{"formula": "Rh4NiCu5", "sg": "P3m1, #156", "xc": "DFT-LDA", "net magnetic moment μ [μB/atom]": 0.09}